| formula | space group | functional | remark | energy relative to the P6422 structure [meV/atom] |
|---|---|---|---|---|
| rutile titanium(IV) oxide | P42/mnm, tetragonal | Buckingham (force field) | - | -517.9 |
| CO2 | P6222 | DFT (PBEsol) | - | 0.00 |
| niobium disilicide | Fm-3m, cubic | PBE+rVV10L | - | 941.4 |
| tungsten silicide | P6/mmm, hexagonal | PET-OMat-S (machine-learned potential) | - | 657.6 |
| SiO2 | P6222 | DFT (PBE) | - | 0.00 |
| tin(IV) oxide | P3221, trigonal | DFT (PBE) | doubtful: it includes the strain energy of another functional's geometry | -59.09 |
| vanadium disilicide | I4/mmm, tetragonal | MACE-MPA-0 (machine-learned potential) | - | 58.75 |